Computed values

When Cs2CeI6 [Fm-3m] is calculated with HSE06, the theoretical energy gap is 1.79 eV.
When Mg3Ni2In [Fd-3m] is calculated with r2SCAN, the plasma energy ħω_p is 4.07 eV, the Fermi velocity vF (rms) is 5.22 ×10⁵ m/s and the λ × ρ0 is 16.5 ×10⁻¹⁶ Ω m².